Q: What does LAK on r2SCAN geometries give for P-4m2 InAlP$_{2}$ doped with 1.4×10²¹ cm⁻³ Sn (12.5% of the In sites) (ordered alloy, periodic array of neutral dopants, at the undoped r2SCAN lattice, no spin-orbit coupling) (remark: not checked against measurements; its carriers are neither clearly free nor bound)?
A: The shift of the valence band edge on doping (aligned at the host's cores) is -0.056 eV, the spectral weight kept by the valence band edge is 98 %, the share of the valence band edge on Sn is 1.2 %, the spin splitting of the valence band edge (minority minus majority) is 0.023 eV, the shift of the conduction band edge on doping (aligned at the host's cores) is -0.106 eV and the spectral weight kept by the conduction band edge is 98 %.

Q: What does TASK on r2SCAN geometries give for F-43m AlAs containing 6.8×10²⁰ cm⁻³ of Mg_Al defects (3.12% of Al sites) (periodic array of neutral dopants, at the undoped r2SCAN lattice, no spin-orbit coupling) (remark: not checked against measurements)?
A: The shift of the valence band edge on doping (aligned at the host's cores) is 0.077 eV, the spectral weight kept by the valence band edge is 94 %, the share of the valence band edge on Mg is 0.7 %, the shift of the conduction band edge on doping (aligned at the host's cores) is 0.052 eV, the spectral weight kept by the conduction band edge is 99 % and the share of the conduction band edge on Mg is 0.4 %.

Task: estimate the r2SCAN meta-GGA result for F-43m GaSb containing 2.7×10²⁰ cm⁻³ of Si_Sb defects (1.56% of Sb sites) (periodic array of neutral dopants, at the undoped r2SCAN+rVV10 lattice, no spin-orbit coupling) (remark: not checked against measurements).
Answer: shift of the valence band edge on doping (aligned at the host's cores) 0.024 eV, spectral weight kept by the valence band edge 99 %, share of the valence band edge on Si 0.8 %, shift of the conduction band edge on doping (aligned at the host's cores) 0.022 eV, spectral weight kept by the conduction band edge 99 % and share of the conduction band edge on Si 0.5 %

Task: estimate the LAK on r2SCAN geometries result for MgZnO$_{2}$ in space group Pmc2₁ with 3.12% Ga substitution on the Zn sublattice, 6.6×10²⁰ cm⁻³ (ordered alloy, periodic array of neutral dopants, at the undoped r2SCAN lattice, no spin-orbit coupling) (remark: not checked against measurements).
Answer: shift of the valence band edge on doping (aligned at the host's cores) -0.009 eV, spectral weight kept by the valence band edge 94 %, share of the valence band edge on Ga 0.0 %, shift of the conduction band edge on doping (aligned at the host's cores) -0.063 eV, spectral weight kept by the conduction band edge 99 % and share of the conduction band edge on Ga 2.3 %